DFT results

Compound; Case; Method; Remark; C_Q(¹⁷O) [MHz]; EFG asymmetry parameter η
a-InGaZnO₄ cooled at a rate of 270 × 10¹² K/s; "O atom (bonded to 1 Ga and 3 Zn; 3.23 Å from the defect) at interstitial H (charge -1; as a hydroxyl; nearest metals Ga at 2.5 Å, Ga at 2.6 Å, Zn at 2.6 Å, Ga at 2.8 Å and Zn at 2.9 Å)"; r²SCAN; "such values missed their lab check; a learned potential made the glass; it may ionize in a larger cell; metals trap two of the electrons, and in HSE06 such forms are almost never as stable as charge +1"; 3.18; 0.23
amorphous 1:1:2 indium-gallium-zinc oxide; O atom (bonded to 2 In and 1 Ga at 1.85 to 2.20 Å), quenched structure 4, no defects; r²SCAN; "such values missed their lab check; a learned potential made the glass"; 5.02; 0.29